Computed values

- tetragonal B2CFeLuNi (space group I-4m2, #119): PET-OMat-S (machine-learned potential) ΔH_mix relative to LuNi2B2C (I4/mmm) and LuFe2B2C (I4/mmm) 27.40 meV atom⁻¹